Simulation summary

amorphous 10:1:1 indium-gallium-zinc oxide, O atom (bonded to 3 In and 1 Ga; 3.60 Å from the defect) at an O vacancy holding one H (charge +1; as H on metal; the missing O was bonded to 2 Ga and 1 Zn; nearest metals Ga at 1.8 Å, Zn at 1.9 Å, Ga at 2.8 Å, Ga at 3.2 Å and In at 3.5 Å) / r2SCAN (remark: not checked against measurements; a learned potential made the glass; without the cell's charged background, about 0.2 eV higher per unit of positive charge; with the core hole its sign may differ) / initial-state O 1s core-level shift (CLS) from the mean O binding energy in the defect-free film: 0.13 eV / initial-state contribution to the O 1s binding energy shift, referenced to the same atom with no defect present: 0.00 eV
hafnium(IV) carbide (space group Fm-3m, cubic), Fe solute, rich limits set by the pure elements or spontaneous vacancies, ignoring other compounds / RPBE on r²SCAN geometries (remark: the same calculation in r2SCAN missed its lab check) / Hf-rich equilibrium activation enthalpy of diffusion via V_C, with its most stable site as the zero of energy: 2.61 eV / Q (V_C mechanism, equilibrium, C-rich, from the most stable site): 5.97 eV
2H-aluminium nitride, nitrogen interstitial neighboring aluminum-site gallium, charge -3, atom: Al with 5 N at 1.85 to 2.06 Å, 2.0 Å from the defect / PBEsol ΔSCF on r²SCAN geometries (remark: such values missed their lab check, which had only other elements) / ΔE_B(Al 2p) relative to the perfect crystal: -1.91 eV
Si(100)-(2×1), with one Br on each dimer atom, after replacing 1.7 Br per nm² by F, reaction Br(surface) + HF(g) → F(surface) + HBr(g), 1.18 nm² cell / HSE06//r²SCAN+rVV10 (remark: r2SCAN+rVV10 missed its lab check on metals) / mean differential reaction energy over the range from zero to this coverage: -0.23 eV / coverage-averaged reaction energy, 0.8 nm⁻² → this coverage: -0.23 eV
low-density a-InGaZnO4 (ρ = 5.24 g/cm³), O atom (bonded to 2 Ga and 1 Zn; to 2 Ga and 2 Zn without the defect; 2.87 Å from the defect) at interstitial H (charge +1; as a hydroxyl; nearest metals Zn at 2.5 Å, In at 2.7 Å, Zn at 3.0 Å, Zn at 3.1 Å and Ga at 3.4 Å) / r2SCAN (remark: not checked against measurements; a learned potential made the glass; includes a lasting rearrangement of the glass; without the cell's charged background, about 0.2 eV higher per unit of positive charge; with the core hole its sign may differ) / initial-state O 1s core-level shift (CLS) from the mean O binding energy in the defect-free film: 0.08 eV / initial-state contribution to the O 1s binding energy shift, referenced to the same atom with no defect present: -0.67 eV
amorphous In-Ga-O with In:Ga = 3:1, In atom (bonded to 6 O at 2.16 to 2.27 Å), defect-free, quenched sample 8 / HSE06 on r²SCAN geometries (remark: such values missed their lab check, which had only other elements; a learned potential made the glass) / QCC C_Q for In-115: 112 MHz
Ge–Si bond cleavage in Ge(SiH3)(OH)2-SiH3 (a cluster model of SiGe) by HF2⁻ in aqueous solution, 6 further explicit waters, etchant at 1 mol/L, associative path / ωB97M-V/SMD//B3LYP-D4 (remark: this method missed its lab check) / electronic energy change on forming the reactant complex from the isolated reactants: -41.2 kJ/mol / electronic energy of adduct IM1 with respect to the separated reactants: -21.9 kJ/mol / electronic energy of TS2 (Ge-Si bond cleavage) relative to the separated reactants: 82.3 kJ/mol / INT2 electronic energy relative to infinitely separated reactants (bond broken, new substituent on the central atom): 79.8 kJ/mol / ΔE(TS3) vs. separated reactants (2 H transfers): 93.6 kJ/mol / product complex (PC) electronic energy relative to infinitely separated reactants: -62.6 kJ/mol
V_O carrying 2 extra H atoms near the SiO2/GaN(1-100) heterointerface, 0.7 Å into the amorphous SiO2 from interface 1 / TASK (remark: one site in one model; one charge is only metastable; includes a wider rearrangement of the stack; the same calculation in HSE06 missed its lab check) / trap energy E_T − E_V for the +2/+1 transition, with respect to the GaN valence band: 3.34 eV
rearranged form of bare monoclinic HfO2(001), then modified (added HCl: 0.9 per nm²), recoil ejection of Cl from the surface, kick along the outward normal to the Cl atom, which has 2 Cl-Hf bonds to the surface and lies 0.86 Å below the highest atom, 1.06 nm² cell at 0 K, one trajectory after a recoil of 6.909 eV / r²SCAN molecular dynamics (remark: the fragment may still share charge with the slab where its flight was stopped) / net upward shift of the chlorine atom 8.71 fs into the trajectory: 0.53 Å / net upward shift of the chlorine atom 17.71 fs into the trajectory: 1.04 Å / net upward shift of the chlorine atom 26.71 fs into the trajectory: 1.52 Å / net upward shift of the chlorine atom 37.21 fs into the trajectory: 2.02 Å / net upward shift of the chlorine atom 49.21 fs into the trajectory: 2.53 Å / net upward shift of the chlorine atom 62.71 fs into the trajectory: 3.04 Å
4H-carborundum, carbon vacancy defect neighboring silicon-site magnesium, 4H polytype, charge 0, on the C site with 4 Si at 1.88 to 1.90 Å and the Si site with 4 C at 1.88 to 1.89 Å / r2SCAN (remark: the vacancy's electrons may be shared out unevenly) / Si Bader charge (mean of 3 atoms, 2.4 Å from defect centre): 2.12 e / net Bader charge of one carbon atom located 2.5 Å from the centre of the defect: -2.74 e / C Bader charge (mean of 2 atoms, 2.6 Å from defect centre): -2.74 e / net Bader charge of one carbon atom located 2.9 Å from the centre of the defect: -2.71 e / C Bader charge (mean of 4 atoms, 3.2 Å from defect centre): -2.71 e / Si Bader charge (mean of 2 atoms, 3.2 Å from defect centre): 2.75 e
reaction MoHCp(CO)3* → MoCp(CO)3* + H* on Mo(110) precovered with 1.7 (Cp) per nm², 1.75 nm² cell / harmonic transition-state theory on r²SCAN+rVV10//rev-vdW-DF2 (remark: the same calculation in rev-vdW-DF2 missed its lab check on clean surfaces' barriers; an adsorbed state may be short-lived; it may split as it lands; may be too fast, as any rise to the separated fragments isn't counted) / log10 of the forward rate coefficient in s⁻¹ at 200 °C: 13.0 / log10 of the forward rate coefficient in s⁻¹ at 300 °C: 13.1 / log10 of the forward rate coefficient in s⁻¹ at 400 °C: 13.0
reaction HfCp2* → Hf(cyclo[CCHCHCHCH])(Cp)* + H* on Hf/N-terminated HfN(100) / harmonic transition-state theory on optB88-vdW//rev-vdW-DF2 (remark: the same calculation in rev-vdW-DF2 missed its lab check on barriers) / log10 of the forward rate coefficient in s⁻¹ at 200 °C: 5.6 / log10 of the forward rate coefficient in s⁻¹ at 300 °C: 6.9 / log10 of the forward rate coefficient in s⁻¹ at 400 °C: 7.8 / log10 k_b (s⁻¹ per site, unit coverages) at 300 °C: -1.8